According to r2SCAN+D3(BJ), Sc4SSe3Te2 (R3m) (on the lattice of In4SSe3Te2) has an average nearest-neighbor distance of 2.712 Å and a first-shell ⟨d⟩ at the Sc site of 2.730 Å.
At the r2SCAN meta-GGA level, Ir2AgAuSn8 intermetallic (I4/mmm, No. 139) (+2.25% shear, axes [001] and [100]) shows an average nearest-neighbor distance of 2.787 Å, a shortest Au–X distance (X in the first shell) of 2.859 Å and a longest Au bond length in the first coordination shell of 2.896 Å.
According to r2SCAN meta-GGA, YZr2Au intermetallic (P4mm, No. 99) (constrained to the YZr2Ni lattice) has an average nearest-neighbor distance of 2.979 Å and a ⟨dNN⟩ (Au site, 4-fold coordination) of 2.890 Å.
According to DFT (PBEsol), EuOH (R-3m, No. 166) (-4.5% biaxial strain in (0001), no Poisson relaxation) has an average nearest-neighbor distance of 2.221 Å, a shortest O–X distance (X in the first shell) of 2.188 Å and a longest O bond length in the first coordination shell of 2.365 Å.
According to DFT (PBEsol), the lead manganese fluoride PbMnF6 (R-3, No. 148) (constrained to the PbReF6 lattice) has an average nearest-neighbor distance of 1.894 Å and a ⟨dNN⟩ (Mn site, 6-fold coordination) of 1.816 Å.
According to r2SCAN meta-GGA, the manganese cadmium oxide MnCd3O4 (Pmmm, No. 47) (constrained to the MgCd3O4 lattice) has an average nearest-neighbor distance of 2.266 Å and a ⟨dNN⟩ (Mn site, 6-fold coordination) of 2.247 Å.
According to r2SCAN meta-GGA, the manganese rhodium boride Mn2RhB2 (Cmmm, No. 65) (+1.5% shear, axes [010] and [001]) has an average nearest-neighbor distance of 2.054 Å, a shortest Rh–X distance (X in the first shell) of 2.253 Å and a longest Rh bond length in the first coordination shell of 2.253 Å.
According to r2SCAN meta-GGA, the platinum boride Pt2B (P63/mmc, No. 194) (+2.25% shear, axes [0001] and [11-20]) has an average nearest-neighbor distance of 2.168 Å, a shortest Pt–X distance (X in the first shell) of 2.168 Å and a longest Pt bond length in the first coordination shell of 2.199 Å.
According to r2SCAN meta-GGA, InAlO3 (Pm-3m) (on the lattice of LaAlO3) has an average nearest-neighbor distance of 2.050 Å and a ⟨dNN⟩ (In site, 12-fold coordination) of 2.678 Å.
At the r2SCAN meta-GGA level, the strontium silver phosphide SrAg2P4 (I4/mmm, No. 139) (constrained to the SrPd2P4 lattice) shows an average nearest-neighbor distance of 2.373 Å and a ⟨dNN⟩ (Ag site, 4-fold coordination) of 2.405 Å.
At the DFT (PBEsol) level, the magnesium mercury oxide MgHg2O3 (Immm, No. 71) (remark: doubtful) shows an average nearest-neighbor distance of 2.208 Å, a b-axis lattice constant of 4.452 Å and a c-axis lattice parameter of 10.54 Å.
According to r2SCAN meta-GGA, the lithium indium fluoride LiInF4 (Cmmm, No. 65) (constrained to the LiGaF4 lattice) has an average nearest-neighbor distance of 1.899 Å and a ⟨dNN⟩ (In site, 6-fold coordination) of 2.037 Å.